First-principles data

At the r2SCAN meta-GGA level, C on O's site in HfO2 [Pca21] (charge +2, at a 4-fold site of O, C1 symmetry, local vibrational mode: the highest of 2, mainly a stretch of O-C) (remark: its lab check passed, but had no case like this) shows an ω_harm of 865 cm⁻¹, a harmonic frequency with ¹³C substituted for ¹²C at the defect C atom of 846 cm⁻¹ and a harmonic vibrational frequency with ¹⁸O substituted for ¹⁶O at an O site 1.48 Å from the defect C atom of 850 cm⁻¹. According to rev-vdW-DF2, the band of the O-H stretch of OH bonded to Si (one mode per cell) at the reacting site after the step In-O-H* + HfCl4 → In-O-HfCl3* + HCl (earlier: InMe3 binds at O-H and loses Me as CH4, then H2O replaces the grafted group's Me with OH, releasing CH4 (twice)) on alpha-cristobalite SiO₂ (101) surface carrying 4.9 × 10¹⁴ single silanols/cm² (1.6 nm² cell) (remark: such values missed their lab check in r2SCAN+rVV10; the product may have lower forms) has a harmonic vibrational wavenumber ν̃ of 3694 cm⁻¹. At the DFT (PBEsol) level, the band of the bend of GeH bonded to three Ge (2 modes per cell) at the reacting site before the step S-H* + MoO2Cl2 → S-MoO2Cl* + HCl on fully passivated Ge(100)-2×1 with one SH on each dimer atom along one side of the row and one H on each along the other (1.3 nm² cell) shows an intensity-weighted harmonic frequency ΣI_iω_i/ΣI_i of 522 cm⁻¹. According to r2SCAN+rVV10, the band of the antisymmetric Mo-B stretch of B bonded to four Mo (mixed with the antisymmetric stretch of H bonded to B and Mo; one mode per cell) at the reacting site after the step BH3 → BH2* + H* on Mo(110) (clean) (1.1 nm² cell) (remark: such values missed their lab check in r2SCAN+rVV10; the product may have lower forms) has a harmonic vibrational wavenumber ν̃ of 403 cm⁻¹ and a harmonic frequency ω of the deuterated analog (D for H) of 330 cm⁻¹. At the r2SCAN+rVV10 level, the band of the rock of SH2 bonded to Zn (mixed with the wag of SH2 bonded to Zn; the higher in wavenumber of 2 such; one mode per cell) at the reacting site before the step S-H* + HfCl4 → S-HfCl3* + HCl on zincblende ZnS(110) surface with one H₂S adsorbed per surface Zn atom and 1/3 of the molecules dissociated to SH + H (1.2 nm² cell) shows a harmonic vibrational wavenumber ν̃ of 675 cm⁻¹ and a harmonic frequency ω of the deuterated analog (D for H) of 482 cm⁻¹. According to r2SCAN+rVV10, a loss peak (mostly the O-H stretch of OH bonded to Si) in the infrared difference spectrum (after less before, reacting groups only, field normal to the surface, 20 cm-1 line width) of the step O-H* + O-MoO2Cl* → (O)2MoO2* + HCl (earlier: MoO2Cl2 binds at O-H and loses Cl as HCl) on Si(100)-(2×1), with one OH and one H on each dimer, and every OH on the same side of the row (1.2 nm² cell) (remark: the product may have lower forms) has a harmonic vibrational wavenumber ν̃ of 3782 cm⁻¹. According to r2SCAN+rVV10, a loss peak (mostly the N-H stretch of hydrogen-bonded NH2 bonded to Si; the lower in wavenumber of 2 such) in the infrared difference spectrum (after less before, reacting groups only, field normal to the surface, 20 cm-1 line width) of the step N-H* + N-Hf(NH2)3* → (N)2Hf(NH2)2* + NH3 (earlier: HfCl4 binds at N-H and loses Cl as HCl, then NH3 replaces the grafted group's Cl with NH2, releasing HCl (three times)) on β-Si₃N₄(0001) (NH₂: 6.0 nm⁻², NH: 6.0 nm⁻²) (1.5 nm² cell) (remark: such values missed their lab check in r2SCAN+rVV10; the product may have lower forms) has a harmonic vibrational wavenumber ν̃ of 3229 cm⁻¹.